Simulation summary

Formula	System	Theory	Remark	Result
dimerized silicon (100)-(2×1) whose dimers each carry one hydrogen atom and one OH group, the latter always on the same side of the row	reaction O-H* + SiH2Cl2 → O-SiH2Cl* + HCl (first ligand exchange), 1.18 nm² supercell	transition-state theory on HSE06-D3(BJ)//r2SCAN+rVV10 with a CCSD(T) cluster correction	r2SCAN+rVV10 missed its lab check on barriers	log10 of the first-order rate constant in s⁻¹ for barrier crossing from the adsorbed state at 300 °C 6.9; log10 of the first-order rate constant in s⁻¹ for barrier crossing from the adsorbed state at 400 °C 7.6
non-crystalline SiO2 with 4.1 surface OH per nm²	reaction O-H* + SiCl4 → O-SiCl3* + HCl (first ligand exchange), 1.45 nm² surface cell	transition-state theory on r2SCAN+rVV10	this method missed its lab check on barriers; one patch of a glass that a learned potential made	log₁₀ of the first-order rate constant for reaction from the adsorbed state, in s⁻¹, at 300 °C 1.4; log₁₀ of the first-order rate constant for reaction from the adsorbed state, in s⁻¹, at 400 °C 2.8
hydroxylated wurtzite ZnO(0001), with 5.6 bridging OH per nm²	reaction O-H* + InEt3 → O-InEt2* + C2H6 (first ligand exchange), 1.08 nm² cell	transition-state theory on HSE06-D3(BJ)//r2SCAN+rVV10	r2SCAN+rVV10 missed its lab check on barriers; the polar slab has an unscreened field	log10 of the rate constant in s⁻¹ from an intermediate at 100 °C 1.9; log10 of the rate constant in s⁻¹ from an intermediate at 200 °C 4.1; log10 of the rate constant in s⁻¹ from an intermediate at 300 °C 5.6; log10 of the rate constant in s⁻¹ from an intermediate at 400 °C 6.6
otherwise clean Si(001)-2×1 in which one Ge atom sits in the nearest like top site that has no bond to the site	reaction SiH2* → SiH* + H* (decomposition of an adsorbed fragment; the group's H moves to a surface Si atom that is bonded to its site) bridging neighbouring atoms of two dimers in one row (Si and Si), 2.36 nm² surface cell	transition-state theory on HSE06-D3(BJ)//r2SCAN+rVV10	r2SCAN+rVV10 missed its lab check on barriers; the reference surface relaxed to a lower form	log10 k (k in s⁻¹) at 400 °C 5.1; log10 k (k in s⁻¹) at 600 °C 6.9; log10 k (k in s⁻¹) at 800 °C 8.1; log10 k (k in s⁻¹) at 1000 °C 8.9
otherwise clean Ge (001)-2×1 surface with −3.0% in-plane lattice strain	reaction Cl* + H* → HCl(g) (recombinative desorption) at the two atoms of one dimer (Ge-Cl and Ge-H), 2.41 nm² surface cell	transition-state theory on RPBE//r2SCAN+rVV10	r2SCAN+rVV10 missed its lab check on barriers; the products lie above the transition state	log10 k (k in s⁻¹) at 300 °C 1.1; log10 k (k in s⁻¹) at 400 °C 2.9; log10 k (k in s⁻¹) at 500 °C 4.2
H-terminated Si(001)-(2×1) under +3.0% in-plane strain	reaction C (second layer) + Si (top layer) → C (top layer) + Si (second layer) (direct exchange between the top two layers; the two bonded atoms swap places directly, with no adatom or vacancy to help), 2.51 nm² surface cell	transition-state theory on r2SCAN+rVV10	not checked against measurements; a spin crossing wasn't calculated; a structure isn't fully relaxed; its electronic state is in doubt	log10 k (k in s⁻¹) at 400 °C -5.6; log10 k (k in s⁻¹) at 600 °C -1.2; log10 k (k in s⁻¹) at 800 °C 1.5; log10 k (k in s⁻¹) at 1000 °C 3.4
slab of AlN(0001) passivated with OH on ¾ of its uppermost Al atoms and H2O on the remaining ¼	etch step *Al + *OH + HF(g) → *Al-F + H2O(g) (HF turning OH into H2O), 1.00 nm² surface cell	transition-state theory on ωB97M-V//r2SCAN+rVV10	not checked against measurements; other bonds change too; the polar slab has an unscreened field; the surface is metastable, as it has a lower form	log10 of the first-order rate constant in s⁻¹ for reaction of the adsorbed reactant at 25 °C 2.3; log10 of the first-order rate constant in s⁻¹ for reaction of the adsorbed reactant at 250 °C 6.5; log10 of the first-order rate constant in s⁻¹ for reaction of the adsorbed reactant at 600 °C 8.8
clean Si(001)-(2×1) under −1.5% biaxial strain	reaction In (second layer) + Si (top layer) → In (top layer) + Si (second layer) (direct exchange between the top two layers; the two bonded atoms swap places directly, with no adatom or vacancy to help), 2.29 nm² surface cell	transition-state theory on rev-vdW-DF2//r2SCAN+rVV10	not checked against measurements; the surface rearranged as it relaxed	log10 k (k in s⁻¹) at 400 °C 8.8; log10 k (k in s⁻¹) at 600 °C 9.9; log10 k (k in s⁻¹) at 800 °C 10.5; log10 k (k in s⁻¹) at 1000 °C 11.0
NiAl(110) surface carrying 1.1 F atoms per nm² on its terrace	etch step *NiF + *F → NiF2(g) (the Ni is an adatom, and takes F from the terrace), 0.92 nm² surface cell	transition-state theory on rev-vdW-DF2//r2SCAN+rVV10	not checked against measurements; its electronic state is in doubt; the products lie above the transition state; the saddle may be that of another motion	log10 k for crossing the barrier at 25 °C (k in s⁻¹) 9.1; log10 k for crossing the barrier at 250 °C (k in s⁻¹) 10.5; log10 k for crossing the barrier at 600 °C (k in s⁻¹) 11.3
β-Si3N4(0001) with 6.0 NH2 and 6.0 NH per nm²	reaction N-H* + Ru(EtCp)2 → N-Ru(EtCp)* + EtCpH (first ligand exchange), 1.50 nm² cell	transition-state theory on HSE06-D3(BJ)//r2SCAN+rVV10	r2SCAN+rVV10 missed its lab check on barriers	log₁₀ of the first-order rate constant for reaction from the adsorbed state, in s⁻¹, at 100 °C -28.0; log₁₀ of the first-order rate constant for reaction from the adsorbed state, in s⁻¹, at 200 °C -19.4; log₁₀ of the first-order rate constant for reaction from the adsorbed state, in s⁻¹, at 300 °C -13.9; log₁₀ of the first-order rate constant for reaction from the adsorbed state, in s⁻¹, at 400 °C -9.9
Pt(111) with 5.6 Cl per nm² on its terrace	etch step *PtCl2 + *Cl → PtCl3(g) (the Pt is an adatom, and takes Cl from the terrace), 1.07 nm² cell	transition-state theory on r2SCAN+rVV10	not checked against measurements; its electronic state is in doubt; the products lie above the transition state	log10 k for crossing the barrier at 25 °C (k in s⁻¹) 4.1; log10 k for crossing the barrier at 250 °C (k in s⁻¹) 7.6; log10 k for crossing the barrier at 600 °C (k in s⁻¹) 9.5
bare α-Al2O3(0001)	ligand transfer O* + SiF4 → O-SiF3* + F*, which hands F to a top Al atom (originally bonded to 3 O), 1.37 nm² cell	transition-state theory on r2SCAN+rVV10	not checked against measurements; the saddle may be that of another motion	log10 of the first-order rate constant in s⁻¹ for reaction of the adsorbed reactant at 150 °C 7.7; log10 of the first-order rate constant in s⁻¹ for reaction of the adsorbed reactant at 250 °C 8.7; log10 of the first-order rate constant in s⁻¹ for reaction of the adsorbed reactant at 350 °C 9.4
hydroxylated monoclinic ZrO2(001) with 7.5 bridging OH/nm²	reaction O-H* + AlMe2Cl → O-AlMeCl* + CH4 (first ligand exchange), 1.07 nm² surface cell	transition-state theory on HSE06-D3(BJ)//r2SCAN+rVV10	r2SCAN+rVV10 missed its lab check on barriers	log₁₀ of the first-order rate constant for reaction from the adsorbed state, in s⁻¹, at 100 °C 3.3; log₁₀ of the first-order rate constant for reaction from the adsorbed state, in s⁻¹, at 200 °C 5.3; log₁₀ of the first-order rate constant for reaction from the adsorbed state, in s⁻¹, at 300 °C 6.6; log₁₀ of the first-order rate constant for reaction from the adsorbed state, in s⁻¹, at 400 °C 7.5
β-ZrF4(100) bearing one additional ZrF4 unit	ligand transfer F* + Al(CH3)3 → CH3* + AlF(CH3)2, which hands CH3 to the added Zr atom (originally bonded to 6 F), 1.54 nm² surface cell	transition-state theory on rev-vdW-DF2//r2SCAN+rVV10	r2SCAN+rVV10 missed its lab check on barriers; a lower path may exist; the products lie above the transition state	log10 of the first-order rate constant in s⁻¹ for reaction of the adsorbed reactant at 150 °C 6.4; log10 of the first-order rate constant in s⁻¹ for reaction of the adsorbed reactant at 250 °C 7.6; log10 of the first-order rate constant in s⁻¹ for reaction of the adsorbed reactant at 350 °C 8.5
clean AlAs(110) surface	reaction Al(CH3)3(g) → Al(CH3)2* + CH3* (dissociative adsorption; Al(CH3)2 goes to the As atom and CH3 to the Al atom) at two bonded surface atoms (bare Al and bare As), 1.36 nm² surface cell	transition-state theory on HSE06-D3(BJ)//r2SCAN+rVV10	r2SCAN+rVV10 missed its lab check on barriers	log₁₀ of the first-order rate constant for reaction from the adsorbed state, in s⁻¹, at 400 °C 11.8; log₁₀ of the first-order rate constant for reaction from the adsorbed state, in s⁻¹, at 550 °C 12.2
clean Si(001)-(2×1) under +3.0% biaxial strain	reaction Sn (second layer) + Si (top layer) → Sn (top layer) + Si (second layer) (direct exchange between the top two layers; the two bonded atoms swap places directly, with no adatom or vacancy to help), 2.51 nm² surface cell	transition-state theory on RPBE//r2SCAN+rVV10	not checked against measurements	log10 k (k in s⁻¹) at 400 °C 4.7; log10 k (k in s⁻¹) at 600 °C 6.7; log10 k (k in s⁻¹) at 800 °C 7.9; log10 k (k in s⁻¹) at 1000 °C 8.7